Formula & Symmetry & System & Theory & Remark & Result \\
\hline
PtPdNi2 & Cm, monoclinic & neutral vacancy on the palladium sublattice (VPd), 36-site supercell & r2SCAN+rVV10 & - & density of states within about 0.4 eV of the Fermi level 0.919 states/eV per atom; spin polarisation near the Fermi level -62.63 %; net spin moment of the cell 21.02 μB; largest spin moment on one atom 1.042 μB \\
platinum dibismuthide & P-3m1, trigonal & antimony-on-bismuth substitution (SbBi), doped with 5.56% antimony & SCAN & - & density of states within about 0.4 eV of the Fermi level 0.560 states/eV per atom \\
Fr3As & P63/mmc, hexagonal & neutral interstitial oxygen (O_i), 24-site supercell & DFT-r2SCAN & - & density of states within about 0.4 eV of the Fermi level 1.091 states/eV per atom \\
Nb9Bi2S16 & Cm & middle pair & rVV10 & - & density of states within about 0.4 eV of the Fermi level 0.556 states/eV per atom; interaction energy of the pair (negative for attraction) 0.177 eV \\
Mg5Ag2Zn & Pbam, orthorhombic & copper-on-zinc substitution (CuZn), 1/4 substitution & DFT (LDA) & - & density of states within about 0.4 eV of the Fermi level 0.280 states/eV per atom \\
CaNiGa6 & P4/mmm, tetragonal & cadmium-on-gallium substitution (CdGa) (5-fold site), 1/24 substitution & DFT-r2SCAN & doubtful: the average over energy may be far from the value at the Fermi level itself, and can even change the other way & density of states within about 0.4 eV of the Fermi level 0.265 states/eV per atom \\
Fe7Co & I4/mmm, tetragonal & nickel-on-iron substitution (NiFe) (site 1 of 3), 1/28 substitution & BEEF-vdW & - & density of states within about 0.4 eV of the Fermi level 0.795 states/eV per atom; spin polarisation near the Fermi level 1.75 %; net spin moment of the cell 73.33 μB; largest spin moment on one atom 2.538 μB \\
YCu4Ga & Cmmm, orthorhombic & indium-on-gallium substitution (InGa), 1/6 substitution & DFT-PBEsol & - & density of states within about 0.4 eV of the Fermi level 0.491 states/eV per atom \\